DFT results

PBEsol gives cubic CsYbCl3 (+0.8% uniaxial strain along [110]) (remark: doubtful) a volume per atom of 29.7 Å³ per atom.
PBEsol gives CsInW2O8 [P-3m1] (-3% biaxial strain in the (10-10) plane) a volume per atom of 19.4 Å³ per atom.
r²SCAN predicts that Ti2RhPtGa2 [P-6m2] has a volume per atom of 14.8 Å³ per atom.
HSE06 predicts that Ni2AuSn [Fm-3m] has a volume per atom of 14.4 Å³ per atom.